Calculated properties

Task: estimate the r2SCAN+rVV10//rev-vdW-DF2 result for the reaction AlH2(N(CH3)3)* → AlH(N(CH3)3)* + H* on Al/Cu-terminated θ-CuAl2(101) (remark: the same calculation in rev-vdW-DF2 missed its lab check).
Answer: activation barrier from the adsorbed reactant 0.09 eV

Q: What does BEEF-vdW on rescaled rev-vdW-DF2 geometries give for one niobium atom replacing a host atom in the outermost atomic plane of the stepped (211) face of rhodium (remark: the same calculation in rev-vdW-DF2 missed its lab check on pure metals)?
A: The substitution energy (Nb taken from solid Nb, Rh returned to solid Rh) is -1.18 eV and the segregation energy (from the like site 4.5 Å deep, negative if this site is favored) is 0.49 eV.

Task: estimate the DFT (PBEsol) result for the point defect Mn_i in corundum (aluminum oxide) (in the lowest-energy configuration along its migration path) (remark: a rival form or path lies close; the supercell may bias an open shell's anisotropy; not checked against measurements).
Answer: lowest principal value of the elastic dipole (positive if it expands the crystal) (charge +1, Fermi level at the valence band top) 9.7 eV, middle principal value of the elastic dipole (positive if it expands the crystal) (charge +1, Fermi level at the valence band top) 9.7 eV and highest principal value of the elastic dipole (positive if it expands the crystal) (charge +1, Fermi level at the valence band top) 21.5 eV

Task: estimate the optB86b-vdW on r2SCAN geometries result for germanium diffusion by exchange with a vacancy in diniobium nitride (space group P-31m) (substitutional on the Nb site, paired with V_Nb) (remark: the same calculation in r2SCAN missed its lab check).
Answer: activation energy of diffusion at a fixed vacancy concentration 2.43 eV

Q: What does DFT (PBEsol) give for Ti2AlC (space group P63/mmc) (MAX-phase structure, in shear on (10-10) along [-12-10], other stresses relaxed)?
A: The true shear stress (at 20% shear strain) is 18.6 GPa, the true shear stress (at 21% shear strain) is 18.5 GPa, the true shear stress (at 22.8% shear strain) is 18.1 GPa and the true shear stress (at 24.5% shear strain) is 17.0 GPa.

Task: estimate the r2SCAN+rVV10//rev-vdW-DF2 result for HCOOH adsorbed on Ru(0001) precovered with 5.9 O per nm² (1.02 nm² cell) (remark: the same calculation in rev-vdW-DF2 missed its lab check on clean surfaces).
Answer: adsorption energy (negative if bound) -1.21 eV and change in adsorption energy from the clean surface (positive if weaker) -0.19 eV

Q: What does r2SCAN on HSE06 geometries give for the Si_C–N_C center in 4H-silicon carbide (4H polytype, charge 0, spin 1/2, on the hexagonal site of C and the quasi-cubic site of C, about Cs symmetry, nucleus: C with 4 Si at 1.85 to 1.89 Å, 1.87 Å from the atom with the most spin, mean of 2 alike) (remark: this charge is never the stable one)?
A: The net spin on the atom (in its Voronoi cell) is 0.034 electrons.

Q: What does RPBE on r2SCAN geometries give for Bi_Ru substitutional defect in amorphous Ru50Ta50 (averaged over sites) (remark: the same calculation in r2SCAN missed its lab check; a learned potential made the glass; some hops differ from the host atom's; only 1 site gave a value; sites were chosen for an easy hop of the host's atom)?
A: The activation energy of the vacancy hop relative to Ru's own (barrier difference less binding) is -1.01 eV.

Task: estimate the rev-vdW-DF2//r2SCAN+rVV10 result for the reaction Ga(CH3)2* → GaCH3* + CH3(g) (desorption of a radical) at a surface Sb atom on otherwise clean GaSb(110) (1.58 nm² cell) (remark: not checked against measurements; includes a rearrangement of the surface).
Answer: desorption energy 2.41 eV

Task: estimate the rev-vdW-DF2 on r2SCAN+rVV10 geometries result for the reaction Si-O + CH3OH → Si-OCH3 + H-O of one molecule with one Si-O bond in a-Si2N2O (lowest among the bonds of this kind examined) (remark: the same calculation in r2SCAN+rVV10 missed its lab check on reaction energies; a learned potential made the glass; the attacked bond doesn't fully break).
Answer: reaction energy (from the free gas and the empty glass, negative if favourable) -0.48 eV

Task: estimate the r2SCAN meta-GGA result for an O atom (bonded to 2 In and 1 Zn; 3.63 Å from the defect) at an O vacancy holding one H (charge +1; as H on metal; the missing O was bonded to 3 In; nearest metals In at 1.9 Å, In at 2.3 Å, In at 2.6 Å, Zn at 3.3 Å and Zn at 3.3 Å) in amorphous In-Zn-O with In:Zn = 1:1 (remark: such values missed their lab check; a learned potential made the glass; includes a lasting rearrangement of the glass).
Answer: quadrupole coupling C_Q of ¹⁷O 3.58 MHz and field-gradient asymmetry η 0.13

Task: estimate the r2SCAN meta-GGA result for C on N's site at the threading mixed (a+c) dislocation in aluminum nitride (space group P6_3mc) (1/3⟨11-23⟩ dislocation on (1-100), line parallel to [0001], energetically preferred core among those found, defect–defect distance along the line 10.0 Å).
Answer: distance from C to its nearest atom (in the bulk, charge -1) 1.89 Å and Löwdin charge of C (in the bulk, charge -1) -1.23 e

Task: estimate the optB88-vdW//rev-vdW-DF2 result for CH3CH2OH* → CH3CH2O* + H* on Ir(111) precovered with 2.9 CH2CHCH2/nm² (lateral cell area: 1.03 nm²) (remark: the same calculation in rev-vdW-DF2 missed its lab check on clean surfaces' barriers; it binds differently on the clean surface).
Answer: energy of the transition state less that on the clean surface, both relative to the gas 0.16 eV

Q: What does HSE06 hybrid DFT give for O_i point defect near the interface of a-Al2O3 on a-In3GaZn2O8 (2.7 Å into the amorphous In3GaZn2O8 from interface 1, bonded to 1 In + 1 O + 1 Zn at charge +1, bonded to 2 Ga + 1 In at charge -2) (remark: one site in one model; its depth differs with its charge)?
A: The net spin moment (charge state +1) is 1 μB, the length of the O atom's shortest bond, to O (charge state +1) is 1.298 Å, the intrinsic atomic orbital (IAO) charge of the O atom (charge state +1) is -0.32 e and the largest Hirshfeld spin of one atom, on O (charge state +1) is 0.53 μB.

Q: What does rev-vdW-DF2 give for Ni(iPr-dad) adsorbed on Ni/Si-terminated NiSi(010) (axes b < a < c) (iPr-dad: 1,4-diisopropyl-1,4-diazabutadiene) (remark: this method missed its lab check; the surface itself rearranges)?
A: The formation energy (against Ni(s), CH4(g), NH3(g) and H2(g)) is 4.79 eV.

Task: estimate the transition-state theory on PBEsol with r2SCAN+rVV10's prefactor result for a lone Bi adatom at a square-microfaceted A step on Os(0001) (remark: the same calculation in r2SCAN+rVV10 missed its lab check on barriers).
Answer: rate per path of hopping on the terrace (25 °C) 2.4e+09 s⁻¹, rate per path of hopping on the terrace (100 °C) 8.3e+09 s⁻¹ and rate per path of hopping on the terrace (250 °C) 3.5e+10 s⁻¹

Task: estimate the harmonic transition-state theory on optB88-vdW//rev-vdW-DF2 result for the reaction Ni(EtCp)2* → Ni(EtCp)* + (EtCp)* on Al/Ni-terminated NiAl(110) precovered with 7.3 CH3 per nm² (lateral cell area: 1.64 nm²) (remark: the same calculation in rev-vdW-DF2 missed its lab check on clean surfaces' barriers; the barrier may be too high, as the path starts above the reactants' lowest state; a lower path, on which other bonds change too, may exist; may be too fast, as any rise to the separated fragments isn't counted).
Answer: log10 of the forward rate constant in s⁻¹ (200 °C) -15.1, log10 of the forward rate constant in s⁻¹ (300 °C) -10.3, log10 of the forward rate constant in s⁻¹ (400 °C) -7.0 and log10 of the reaction probability per collision from the gas (300 °C, if the layer doesn't block it) -21.2

Task: estimate the r2SCAN+rVV10 result for a single Co adatom on α-cristobalite SiO2(101) with 2.4 OSiMe3 and 2.4 OH per nm² (adsorption only, no surface reaction) (remark: this method missed its lab check; may include a change of the surface itself; an atom lies within the surface).
Answer: binding energy against the free atom (positive if bound) 0.80 eV

Q: What does DD-PBE0 on HSE06 geometries give for the point defect Tc_Ti in tetragonal STO (space group I4/mcm) (charge +2, spin 1/2, about C1 symmetry, nucleus: Sr with 12 O at 2.65 to 2.87 Å, 3.42 Å from the atom with the most spin) (remark: some of the distortion may be the host's own)?
A: The quadrupole coupling eQVzz/h of ⁸⁷Sr is 11.8 MHz and the net spin on the atom (in its Voronoi cell) is 0.001 electrons.

Task: estimate the HSE06-D3(BJ)//r2SCAN+rVV10 result for the reaction NH3(g) + H* → NH2* + H2(g) (exchange with a surface group; the molecule's H atom bonds to the surface group's H atom, and the rest of the molecule stays on the surface) at a surface Ga atom on otherwise unpassivated GaN(11-20) surface (lateral cell area of 1.14 nm²) (remark: not checked against measurements; a higher saddle may lie on the way; the barrier may be largely the molecule's release from another site; the saddle covers only a later part of the step; the saddle covers only part of the step).
Answer: reverse barrier (from the adsorbed products) 0.06 eV

Q: What does rev-vdW-DF2//r2SCAN+rVV10 give for GaMe3 adsorbed on InP(100)-(2×2), ending in P dimers with one H each (adsorbed without dissociation, 0.72/nm²) (remark: not checked against measurements; at best metastable, as a reacted form is lower in r2SCAN+rVV10)?
A: The adsorption energy (negative if bound) is -0.82 eV.

Task: estimate the LAK on r2SCAN geometries result for gallium-doped Zn2SnO4 (P4122) with Ga substituting on 3.12% of Zn sites (7.7×10²⁰ cm⁻³) (neutral dopant in a periodic supercell, site coordinated by 6 O, undoped r2SCAN lattice parameters, site symmetry 2, without SOC) (remark: the same calculation in HSE06 missed its lab check; another form is close in energy, and other methods may prefer it).
Answer: calculated change in the band gap on doping (between the host-like band edges) -0.048 eV

Task: estimate the PBEsol on r2SCAN geometries result for interstitially incorporated Rh in amorphous GeS2 (charge state +3, EF at midgap, averaged over the lowest-energy site of each cell) (remark: not checked against measurements; a learned potential made the glass; the guest binds to a flaw of the glass in some cells; charge or spin leaves the guest in some cells; an electronic state is unsure; the glass settled further in some cells).
Answer: solution energy (against bulk Rh) 2.45 eV and solution energy (against a free Rh atom) -4.23 eV

Q: What does rev-vdW-DF2//r2SCAN+rVV10 give for a neutral Cd atom on Ga's site in clean GaAs(001)-c(4×4)β surface (lateral cell area of 1.28 nm²) (remark: r2SCAN+rVV10 missed its lab check; may include the trapping of the dopant's carrier)?
A: The segregation energy from the ninth atomic layer to the third atomic layer (negative if favourable) is -0.20 eV, the segregation energy from the ninth atomic layer to the fifth atomic layer (negative if favourable) is 0.00 eV and the segregation energy from the ninth atomic layer to the seventh atomic layer (negative if favourable) is -0.05 eV.

Task: estimate the LAK on r2SCAN geometries result for a Ga atom (bonded to 4 O at 1.81 to 1.86 Å) in amorphous Ga-Zn-O with Ga:Zn = 2:1 (pristine, quenched model 3) (remark: such values missed their lab check; a learned potential made the glass).
Answer: quadrupole coupling C_Q of ⁷¹Ga -10.1 MHz

Q: What does HSE06 hybrid DFT give for interstitially incorporated H in amorphous In–Ga–Sn–Zn–O (atomic ratio In:Ga:Sn:Zn = 2:1:1:2) (remark: a learned potential made the glass; not checked against measurements; the RPA puts such levels lower in energy)?
A: The standard deviation over samples of the transition level (+1/-1, between each charge's most stable site, counting only the hydride at -1) is 0.18 eV.

Q: What does r2SCAN meta-GGA give for cleavage through a sheet of Ni on Au sites in the (111) plane of Au (space group Fm-3m) (3.39 Ni per nm² or 1 per 4 primitive cells of the plane, neutral cell, cut between atomic planes 2.38 Å apart)?
A: The rigid separation energy (at a rigid opening of 0.25 Å) is 0.211 J/m², the rigid separation energy (at a rigid opening of 0.45 Å) is 0.513 J/m², the rigid separation energy (at a rigid opening of 0.65 Å) is 0.822 J/m², the rigid separation energy (at a rigid opening of 0.9 Å) is 1.159 J/m², the rigid separation energy (at a rigid opening of 1.4 Å) is 1.625 J/m² and the rigid separation energy (at a rigid opening of 2.2 Å) is 1.973 J/m².

Task: estimate the DFT (PBEsol) result for aluminum arsenide (space group F-43m) (relaxed shear on the (111) plane in the [11-2] direction at a fixed hydrostatic pressure of −2 GPa, stress and strain measured from equilibrium at that pressure).
Answer: true shear stress (at 21% shear strain) 4.42 GPa, true shear stress (at 24.5% shear strain) 4.77 GPa, true shear stress (at 28% shear strain) 5.03 GPa, true shear stress (at 31.5% shear strain) 5.15 GPa, true shear stress (at 35% shear strain) 5.19 GPa and true shear stress (at 38.5% shear strain) 5.11 GPa

Q: What does harmonic transition-state theory on r2SCAN+rVV10//rev-vdW-DF2 give for the Pt(CH2CHCH2)2* + O* → Pt(CH2CHCH2)(CH2CHCH)* + OH* step on the (111) surface of Pt (remark: the same calculation in rev-vdW-DF2 missed its lab check on barriers)?
A: The log10 of the forward rate constant in s⁻¹ (200 °C, per site at unit coverages) is -0.8, the log10 of the forward rate constant in s⁻¹ (300 °C, per site at unit coverages) is 1.8, the log10 of the forward rate constant in s⁻¹ (400 °C, per site at unit coverages) is 3.6 and the log10 of the backward rate constant in s⁻¹ (300 °C, per site at unit coverages) is 0.8.

Task: estimate the HSE06 on r2SCAN+rVV10 geometries result for HfO2 (polar orthorhombic Pca2₁) doped with Na on 6.25% of the cation sublattice and charge-balanced by vacancies on 4.69% of O sites (cell relaxed to zero stress, single Hf30Na2O61 SQS, all units switched together via the tetragonal structure) (remark: the tetragonal structure is distorted).
Answer: calculated band gap (at the transition state) 5.71 eV

Task: estimate the PBE0-D3(BJ)/SMD//B3LYP-D4 result for the aqueous cleavage of the Si-O bond of SiH2(SiH3)-OH (a cluster model of silicon) by F⁻ (3 further explicit waters, etchant at 1 mol/L, associative path) (remark: this method missed its lab check; no saddle was found, so a constrained structure stands in for it; in ωB97M-V/SMD it lies below a neighboring minimum, so is no barrier from that side).
Answer: Gibbs energy of the second transition state relative to the separated reactants (Si-O breaks and H transfer, 25 °C) 80.2 kJ/mol

Task: estimate the r2SCAN meta-GGA result for polar orthorhombic (Pca21) Hf0.5Zr0.5O2 with Sc on 12.5% of the cation sites and compensating vacancies on 3.12% of the O sites ((001) film at +2% biaxial strain, one quasi-random Hf14Zr14Sc4O62 cell, uniform polarization reversal through the tetragonal structure) (remark: the same calculation in r2SCAN+rVV10 missed its lab check; the tetragonal structure is distorted; real films switch at far lower fields).
Answer: intrinsic coercive field from the path's steepest slope (forward) 6.6 MV/cm and intrinsic coercive field from the path's steepest slope (backward) 10.4 MV/cm